Computed values

Cr₅KS₈ (space group C2/m, No. 12), at a temperature of 300 K
functional: r2SCAN
cubic forces at classical thermal displacements percent of harmonic: 16
four phonon percent of heat carrying phonons scattering: 18
tunnelling percent of conductivity: 5

BaGa₂Ge₂O₈ (space group P2₁/c, No. 14), at a temperature of 300 K
functional: r2SCAN
cubic forces at classical thermal displacements percent of harmonic: 16
four phonon percent of heat carrying phonons scattering: 16
tunnelling percent of conductivity: 15

P₂Pd (space group Pa3̄, No. 205), at a temperature of 600 K
functional: r2SCAN
cubic forces at classical thermal displacements percent of harmonic: 17
four phonon percent of heat carrying phonons scattering: 5
tunnelling percent of conductivity: 1

Ba₂FeLuO₆ (space group Fm3̄m, No. 225), at a temperature of 300 K
functional: r2SCAN+U
cubic forces at classical thermal displacements percent of harmonic: 15
four phonon percent of heat carrying phonons scattering: 5
tunnelling percent of conductivity: 3